First-principles data

intermetallic NbMo2 (10-10) surface (P-3m1, #164), 13.1 Å film | AM05 | calculated band gap: 0.0 eV
intermetallic Ru2CoNi3Al6 (010) surface (Cmmm, #65), 6.2 Å film | PBEsol | calculated band gap: 0.0 eV